Calculated properties

bare TiN(100) versus amorphous SiO2 with 4.1 OH per nm², initial uptake of (2,4-dimethylpentadienyl)(ethylcyclopentadienyl)ruthenium after the inhibitor acetic acid (100 Pa; a layer with a one-molecule gap in each cell wherever it stays), precursor at 10 Pa | transition-state theory on optB88-vdW//r2SCAN+rVV10 (no better than guessing on published processes) (remark: r2SCAN+rVV10 missed its lab check on sticking probabilities; first steps on ideal surfaces, not a film's selectivity; one patch of a glass that a learned potential made; the limits are for a further step that takes 1 s or no time; the slab has a lower form; this approach missed its lab check on selectivity; uptake on SiO2 may be too low; uptake on TiN(100) is rough) | lower limit of log10 of the uptake rate on TiN(100) over that on SiO2 (150 °C): -17.8 | upper limit of log10 of the uptake rate on TiN(100) over that on SiO2 (150 °C): 9.1